Computed values

When gaseous [(InBr3)2]⁺ (doublet, rearranged, cation of: indium tribromide dimer) is calculated with ωB97X-D3(BJ), the minimum Br atomic spin population (Hirshfeld) is 0.00 and the maximum Hirshfeld spin population ρs(Br) is 0.55.
We ran r2SCAN on Rh on Ag's site in Ag (Fm-3m) and found that its Ω_rel (supercell size: 216 sites) is -4.5 Å^3, its separation between the defect atom and its nearest Ag neighbour is 2.87 Å and its Bader net charge of the rhodium atom forming the defect is -0.24 e.
When a Ga atom (bonded to 4 O at 1.83 to 1.85 Å; 5.4 Å into the β-Ga2O3 from the interface) in a stack of a-SiO₂/β-Ga₂O₃(010) is calculated with HSE06 ΔSCF (remark: atoms' shifts narrowly missed their lab check; one small model of the interface), the Ga 2p XPS chemical shift from the mean line in the interior of the β-Ga₂O₃ layer is 0.01 eV.
When an In atom (bonded to 6 O; 2.29 Å from the defect) at an O vacancy (charge +2; the missing O was bonded to 1 In, 1 Ga and 2 Zn; nearest metals Zn at 1.6 Å, In at 2.3 Å, Zn at 2.3 Å, Ga at 2.7 Å and In at 3.4 Å) in amorphous InGaZnO₄ generated with a cooling rate of 270 K/ps is calculated with r2SCAN (remark: not checked against measurements; a learned potential made the glass; without the cell's charged background, about 0.2 eV higher per unit of positive charge; with the core hole its sign may differ), the initial-state In 1s core-level binding energy shift relative to the In average in the defect-free film is 0.23 eV and the In 1s binding energy shift in the initial-state approximation, relative to the same atom without the defect is 0.02 eV.
When a Hg-for-Ga substitution in wurtzite gallium nitride (net spin 1 μB at charge 0 and 0 μB at charge -1) is calculated with HSE06 (remark: such energies were too low in their lab check), the vertical luminescence energy for conduction-band electron capture, initial defect charge 0 is 2.08 eV, the vertical photoionization energy for electron emission from charge state -1 is 2.88 eV, the vertical emission energy for radiative capture of a hole by the defect in charge state -1 is 0.34 eV and the vertical excitation energy from the VBM to the defect level, initial charge state 0 is 1.13 eV.
We ran B2GP-PLYP-D3(BJ)//ωB97X-D3(BJ) on gaseous ReH2 (name: rhenium dihydride) (remark: a ground state's spin is unsure) and found that its electronic energy of the S = 3/2 state relative to the S = 5/2 state is 0.09 eV.
We ran r2SCAN+rVV10 on a single Cu adatom on one layer of pseudomorphic Co on Cu(100) (remark: not checked against measurements; the added element's arrangement is assumed) and found that its Ed (hopping, easiest direction) is 0.616 eV.
When the reaction Hf(NMe2)4 → C8H23HfN4* + H* (by C-H scission; Hf(NMe2)4 = tetrakis(dimethylamido)hafnium) at a full inhibitor layer of diethyl sulfide (bound by Et2S → C2H5S* + C2H5*; 2.5 per nm²), less one molecule per cell, on bare Ru(0001) (1.57 nm² cell, gas at 10 Pa) is calculated with transition-state theory on r2SCAN+rVV10 (remark: not checked against measurements; no path to this product was searched; the inhibitors move aside, over an unknown barrier; with estimated vibrations), the base-10 logarithm of the reverse rate coefficient in s⁻¹ at 250 °C is -1.6.